DFT results

Formula, System, Theory, Remark, Result
SiH₃OCH₃* → SiH₂OCH₃* + H* on the Si-terminated NbSi₂(101̄2) surface, -, harmonic transition-state theory on r2SCAN+rVV10//rev-vdW-DF2, the same calculation in rev-vdW-DF2 missed its lab check on barriers, log10 k_fwd (s⁻¹) at 200 °C 13.0; log10 k_fwd (s⁻¹) at 300 °C 13.1; log10 k_fwd (s⁻¹) at 400 °C 13.1; log10 of the reaction probability per incident gas molecule at 300 °C 0.0
C2H5 adsorbed on Al-terminated Al3Ti(110), -, RPBE//rev-vdW-DF2, the same calculation in rev-vdW-DF2 missed its lab check, formation energy referenced to gas-phase CH₄ and H₂ 1.68 eV
m-HfO₂, "Br dopant on an O site (BrO), oxygen site having 3 hafnium neighbours, mean distance 2.08 Å, excess of spin-up over spin-down worth 0 μB at charge +5 and 1 μB at charge +4", HISS, it has rearranged away from the named sites; a lower electronic state was found; one charge is never the lowest (negative U); an unsure charge correction; the host also self-traps holes; such values missed their lab check, "E_opt (vertical), hole photoionization to the valence band from charge +5 3.14 eV"
gaseous TaCl5(AsH3), name: (arsine)pentachlorotantalum, r2SCAN-D4//ωB97X-D3(BJ), not checked against measurements; DFT may falsely share the charge between the ion's pieces, adiabatic ionization energy (cation is a weakly bound complex of fragments) 9.07 eV
w-GaN:Er with Er at 25% of cation sites, "relaxed lattice parameters and positions (zero stress), one Ga₃₆Er₁₂N₄₈ SQS, no configurational averaging", PBEsol, not checked against measurements, electromechanical coupling coefficient k_t² 7.8 %
the gas-phase dissociation SbCl2(OMe)⁺ → SbCl(OMe)⁺ + Cl, -, ωB97M-V//ωB97X-D3(BJ), not checked against measurements, reaction energy for dissociation at 0 K 1.35 eV
silyl-transfer reaction SiH(CH₃)₃ + Si₂H₆ → CH₃SiH(CH₃)SiH₃ + SiH₃CH₃ in the gas phase, -, transition-state theory with Eckart tunneling on ωB97M-V//ωB97X-D3(BJ), not checked against measurements, log10 of the high-pressure-limit rate constant (cm³ molecule⁻¹ s⁻¹) at 100 °C -63.9; log10 of the high-pressure-limit rate constant (cm³ molecule⁻¹ s⁻¹) at 200 °C -53.5; log10 of the high-pressure-limit rate constant (cm³ molecule⁻¹ s⁻¹) at 300 °C -46.8; log10 of the high-pressure-limit rate constant (cm³ molecule⁻¹ s⁻¹) at 400 °C -42.0
amorphous InGaZnO₄ generated with a cooling rate of 270 K/ps, "O vacancy (charge +1; the missing O was bonded to 1 In and 2 Zn; nearest metals Zn at 1.9 Å, Zn at 2.0 Å, In at 2.7 Å, Ga at 3.6 Å and Zn at 3.6 Å)", HSE06, not checked against measurements; a learned potential made the glass, energy measured from the midpoint of the two neighbouring charge states' energies (never thermodynamically stable if positive) 0.24 eV
"In-Ga-Zn oxide (amorphous, 4:2:3 metal atomic ratio)", "In atom (bonded to 5 O; 3.92 Å from the defect) at an O vacancy holding two H (charge 0; as two H on metals; the missing O was bonded to 3 In; nearest metals In at 1.9 Å, In at 2.2 Å, In at 2.3 Å, Zn at 2.9 Å and Zn at 3.2 Å)", r2SCAN, not checked against measurements; a learned potential made the glass; with the core hole its sign may differ, "initial-state In 1s core-level binding energy shift relative to the In average in the defect-free film -0.23 eV; ΔE_B(In 1s, initial state) with respect to the same site in the defect-free cell -0.04 eV"
gas-phase reaction CH3CH(CH3)NCHCHO → CH3CHCH2 + NHCHCHO, -, RPBE//PBE0-D3(BJ), not checked against measurements, ΔH_298K of reaction 67.5 kJ/mol
the gas-phase reaction Ge(dmap)2 + H2O → Ge(OH)(dmap) + Hdmap, dmap: 1-dimethylamino-2-propoxo, PBE0-D3(BJ), not checked against measurements, ΔH_298K for the reaction 24.6 kJ/mol; reaction entropy at 298 K and 1 bar 53 J/(mol K)
Si, "Zn substitutional (ZnSi), spin magnetic moments of 2 and 1 μB in charge states 0 and -1, respectively", HSE06, the spin is unsure; such energies were too low in their lab check, "vertical emission energy for radiative capture of an electron by the defect in charge state 0 0.69 eV; E_opt (vertical), hole photoionization to the valence band from charge 0 0.45 eV"